First-principles data

Task: estimate the DFT-r2SCAN result for Mo on Sc's site in L12 Al3Sc (space group Pm-3m) (remark: not checked against measurements).
Answer: isotropic elastic dipole (positive for lattice expansion) -6.3 eV

Q: What does DFT-r2SCAN give for a substitutional Zn dopant (Zn_Mo) in molybdenum (Mo) (space group Im-3m, cubic) (remark: the same calculation in PBEsol missed its lab check)?
A: The isotropic elastic dipole (positive for lattice expansion) is -3.0 eV.

Task: estimate the RPBE result for a vacancy of Ti in rock-salt TiN (space group Fm-3m) (remark: not checked against measurements).
Answer: isotropic elastic dipole (positive for lattice expansion) -5.3 eV

Q: What does DFT-r2SCAN give for vanadium replacing Zr in rock-salt zirconium(III) nitride (remark: not checked against measurements)?
A: The isotropic elastic dipole (positive for lattice expansion) is -6.6 eV.

Q: What does DD-r2SCAN give for In replacing Ga (In_Ga) in cubic gallium monophosphide (most stable geometry for each charge state) (remark: not checked against measurements)?
A: The diagonal component of the isotropic elastic dipole tensor, P11 = P22 = P33 (charge state 0, positive for lattice expansion) is 5.6 eV.

Q: What does DFT-PBEsol give for Rh on Ti's site in rock-salt TiC (space group Fm-3m) (remark: not checked against measurements)?
A: The isotropic elastic dipole (positive for lattice expansion) is -0.8 eV.

Q: What does DFT-r2SCAN give for interstitial Mg in zinc-blende GaAs (space group F-43m) (in the lowest form on its migration path) (remark: a rival form or path lies close; this method missed its lab check)?
A: The one third of the trace of the isotropic elastic dipole tensor, Tr(P)/3, in the +2 charge state with the Fermi energy at the valence-band edge (positive if the defect expands the lattice) is 9.8 eV.

Q: What does DFT-PBEsol give for a substitutional Ru dopant (Ru_Ag) in 3C-metallic silver (remark: this method missed its lab check)?
A: The isotropic elastic dipole (positive for lattice expansion) is -2.6 eV.

Task: estimate the RPBE result for Re on W's site in W (space group Im-3m) (remark: the same calculation in PBEsol missed its lab check).
Answer: isotropic elastic dipole (positive for lattice expansion) -2.1 eV

Q: What does DFT-HSE06 give for a substitutional Sc dopant (Sc_C) in cubic diamond (carbon) (most stable geometry for each charge state)?
A: The one third of the trace of the isotropic elastic dipole tensor, Tr(P)/3, in the -1 charge state with the Fermi energy at the valence-band edge (positive if the defect expands the lattice) is 40.0 eV.

Q: What does DFT-r2SCAN give for Pt replacing Ni (Pt_Ni) in CsCl-type nickel monoaluminide (remark: not checked against measurements)?
A: The isotropic elastic dipole (positive for lattice expansion) is 6.5 eV.

Task: estimate the DFT-PBEsol result for a substitutional Re dopant (Re_Rh) in face-centered cubic elemental rhodium (remark: this method missed its lab check).
Answer: isotropic elastic dipole (positive for lattice expansion) 1.6 eV

Q: What does DFT-r2SCAN give for Cl replacing C (Cl_C) in zinc-blende carborundum (most stable geometry for each charge state) (remark: not checked against measurements)?
A: The one third of the trace of the isotropic elastic dipole tensor, Tr(P)/3, in the +2 charge state with the Fermi energy at the valence-band edge (positive if the defect expands the lattice) is 15.6 eV.

Task: estimate the DFT-HSE06 result for interstitial H in CaF2 (space group Fm-3m) (in its lowest form at each charge) (remark: not checked against measurements).
Answer: one third of the trace of the isotropic elastic dipole tensor, Tr(P)/3, in the -1 charge state with the Fermi energy at the valence-band edge (positive if the defect expands the lattice) 4.5 eV

Task: estimate the DFT-PBEsol result for H in an interstitial position (H_i) in bcc columbium (in the most stable geometry along its diffusion pathway) (remark: this method missed its lab check).
Answer: isotropic elastic dipole (positive for lattice expansion) 3.6 eV

Q: What does DFT-HSE06 give for Ge replacing Zn (Ge_Zn) in zinc-blende ZnS (most stable geometry for each charge state) (remark: not checked against measurements)?
A: The one third of the trace of the isotropic elastic dipole tensor, Tr(P)/3, in the +1 charge state with the Fermi energy at the valence-band edge (positive if the defect expands the lattice) is 4.7 eV.

Task: estimate the DFT-PBEsol result for Zn replacing Ru (Zn_Ru) in B2 ruthenium monoaluminide (space group Pm-3m, cubic) (remark: not checked against measurements).
Answer: isotropic elastic dipole (positive for lattice expansion) 2.3 eV

Q: What does DFT-PBEsol give for a substitutional Ti dopant (Ti_Ta) in bcc elemental tantalum (remark: this method missed its lab check)?
A: The isotropic elastic dipole (positive for lattice expansion) is -1.5 eV.

Q: What does HSEsol give for a vacant Mg site (Va_Mg) in rock-salt magnesium monoxide (most stable geometry for each charge state) (remark: not checked against measurements)?
A: The one third of the trace of the isotropic elastic dipole tensor, Tr(P)/3, in the -2 charge state with the Fermi energy at the valence-band edge (positive if the defect expands the lattice) is 4.7 eV.

Q: What does RPBE give for Be replacing Co (Be_Co) in CaF2-type cobalt disilicide (remark: not checked against measurements)?
A: The isotropic elastic dipole (positive for lattice expansion) is -0.7 eV.

Q: What does DFT-PBEsol give for a substitutional Sc dopant (Sc_Cu) in copper (Cu) (space group Fm-3m, cubic) (remark: this method missed its lab check)?
A: The isotropic elastic dipole (positive for lattice expansion) is 9.2 eV.

Q: What does DFT-HSE06 give for a substitutional As dopant (As_Si) in elemental silicon-I (most stable geometry for each charge state)?
A: The one third of the trace of the isotropic elastic dipole tensor, Tr(P)/3, in the +1 charge state with the Fermi energy at the valence-band edge (positive if the defect expands the lattice) is 1.4 eV.

Q: What does DFT-r2SCAN give for a substitutional Ga dopant (Ga_Ge) in diamond-cubic germanium (space group Fd-3m, cubic) (most stable geometry for each charge state)?
A: The one third of the trace of the isotropic elastic dipole tensor, Tr(P)/3, in the -1 charge state with the Fermi energy at the valence-band edge (positive if the defect expands the lattice) is 0.2 eV.

Q: What does RPBE give for W on Ni's site in Ni (space group Fm-3m) (remark: this method missed its lab check)?
A: The isotropic elastic dipole (positive for lattice expansion) is 4.9 eV.